First-principles data

According to r²SCAN, PbAl2O(BO3)2 in R-3c has a density ρ of 3.86 g/cm^3 and a cohesive energy (E_coh) of 6.19 eV/atom.
At the GGA-PBEsol level, RhBi in Cmcm shows an E_form of -0.09 eV/atom.
At the r2SCAN+rVV10 level, Cs3LaThSnS6 in P6322 shows a B0 of 41 GPa.
According to GGA-PBEsol, Sc2Zr10Ga4C7Br in R-3m has an area fraction of the dominant facet family in the Wulff shape of 68 %, an elongation of the equilibrium crystal habit of 1, a sphericity Ψ of the equilibrium particle shape of 0.64 and a formation energy of a 5-nanometer particle of -0.712 eV/atom.
According to r²SCAN, Zr2NbGe2 in P4/mbm has an E_form of -0.83 eV/atom.
At the r²SCAN level, NbW2C3 in P-62m shows a density ρ of 12.76 g/cm^3, an energy above the lowest-energy combination of other phases of 169 meV/atom, a cohesive energy (E_coh) of 7.70 eV/atom and a N(EF) of 0.36 per eV per atom.
According to r²SCAN, CsPt3Ga4 in P4/mmm has a modulus of rigidity of 14 GPa and an elastic modulus of 36 GPa.
At the r²SCAN level, CsGdF4 in P21/m shows an elongation of the equilibrium crystal habit of 1.11, an equilibrium morphology flatness of 1.44, an area fraction of the dominant facet family in the Wulff shape of 29 %, a formation energy of a 5-nanometer particle of -3.862 eV/atom and a sphericity Ψ of the equilibrium particle shape of 0.90.
At the r²SCAN level, a TlAlO2(01-15) slab in R-3m shows a surface energy of 0.39 J m⁻².
At the HSE level, Sc3AlO6 in R3 shows a calculated minimum vertical gap between the valence and conduction bands of 6.37 eV.
At the HSE level, PbPtCl4 in Cmc21 shows an E_form of -0.88 eV/atom.
At the r2SCAN+rVV10 level, NdSI in Pca21 shows a mean atomic volume of 30.4 Å^3/atom.